Task: estimate the DFT (r2SCAN) result for O-site N near the a-HfO$_2$/a-InGa$_3$Zn$_2$O$_8$ interface (d = 0.6 Å from interface 1 into a-InGa$_3$Zn$_2$O$_8$, first shell 1 Ga / 1 Hf / 1 Zn) (remark: one site in one model; a metastable level in HSE06; the glass itself may hold the carrier; includes a wider rearrangement of the stack; not converged with the cell's size; an unsure charge correction; the same calculation in HSE06 missed its lab check).
Answer: E$_t$ − E$_v$ (+5/+4), a-InGa$_3$Zn$_2$O$_8$ 0.88 eV

Task: estimate the hybrid DFT (HSE06) result for O-site N near the a-Al$_2$O$_3$/a-InGa$_3$Zn$_2$O$_8$ interface (1.1 Å from interface 1 in a-InGa$_3$Zn$_2$O$_8$, coordinated by 2 Ga and 1 In) (remark: one site in one model; a metastable level; the glass itself may hold the carrier; includes a wider rearrangement of the stack; not converged with the cell's size; this method missed its lab check).
Answer: E$_t$ − E$_v$ (+2/+1), a-InGa$_3$Zn$_2$O$_8$ 2.43 eV, E$_C$ − E$_t$ (+2/+1, a-InGa$_3$Zn$_2$O$_8$) 0.43 eV, E$_t$ − E$_v$ (+2/+1), a-Al$_2$O$_3$ 2.17 eV, E$_C$ − E$_t$ (+2/+1, a-Al$_2$O$_3$) 3.27 eV, E$_t$ − E$_v$ (+1/0), a-InGa$_3$Zn$_2$O$_8$ 2.42 eV and E$_C$ − E$_t$ (+1/0, a-InGa$_3$Zn$_2$O$_8$) 0.44 eV